First-principles data

DFT (r2SCAN) run on Sr₃Ag₃Au [C2/m] finished: Ag 4d electron count per atom (filled states) = 9.9, occupied Ag 4d band center relative to the Fermi level = -5.00 eV, Au 5d electron count per atom (filled states) = 9.9, occupied Au 5d band center relative to the Fermi level = -4.56 eV
DFT (r2SCAN) run on half-Heusler TiPdSb finished: Ti 3d electron count per atom (filled states) = 2.8, occupied Ti 3d band center relative to the Fermi level = -2.27 eV, Pd 4d electron count per atom (filled states) = 9.3, occupied Pd 4d band center relative to the Fermi level = -4.78 eV, Sb 5s electron count per atom (filled states) = 1.6, occupied Sb 5s band center relative to the Fermi level = -10.80 eV
DFT (r2SCAN) run on Sc₃RhCu [Cmcm] finished: Sc 3d electron count per atom (filled states) = 1.8, occupied Sc 3d band center relative to the Fermi level = -1.85 eV, Rh 4d electron count per atom (filled states) = 8.4, occupied Rh 4d band center relative to the Fermi level = -2.90 eV, Cu 3d electron count per atom (filled states) = 9.7, occupied Cu 3d band center relative to the Fermi level = -3.41 eV
DFT (r2SCAN) run on SrIrSiO₆ [P312] finished: Ir 5d electron count per atom (filled states) = 6.1, Ir 5d-band center vs. VBM (occupied states) = -4.75 eV, Si 3p electron count per atom (filled states) = 0.8, Si 3p-band center vs. VBM (occupied states) = -5.37 eV, O 2p electron count per atom (filled states) = 4.9, O 2p-band center vs. VBM (occupied states) = -3.29 eV
DFT (r2SCAN) run on ordered Sc₃In₀.₂₅Al₀.₇₅ [P4/mmm] finished: Sc 3d electron count per atom (filled states) = 1.9, occupied Sc 3d band center relative to the Fermi level = -1.08 eV, In 5s electron count per atom (filled states) = 1.2, occupied In 5s band center relative to the Fermi level = -5.92 eV, In 5p electron count per atom (filled states) = 2.9, occupied In 5p band center relative to the Fermi level = -1.94 eV
DFT (r2SCAN) run on Sc₅Ga₅Al₂ [C2/m] finished: Sc 3d electron count per atom (filled states) = 1.9, occupied Sc 3d band center relative to the Fermi level = -1.55 eV, Ga 4s electron count per atom (filled states) = 1.1, occupied Ga 4s band center relative to the Fermi level = -6.53 eV, Ga 4p electron count per atom (filled states) = 2.5, occupied Ga 4p band center relative to the Fermi level = -2.63 eV
r²SCAN+U run on Rb2Cu3NiF12 [C2] finished: F 2p electron count per atom (filled states) = 5.7, F 2p-band center vs. VBM (occupied states) = -3.09 eV
r²SCAN+U run on Ba₂CoGe₂O₇ [P4̄2₁m] finished: Ge 4p electron count per atom (filled states) = 1.0, Ge 4p-band center vs. VBM (occupied states) = -4.66 eV, O 2p electron count per atom (filled states) = 5.2, O 2p-band center vs. VBM (occupied states) = -3.03 eV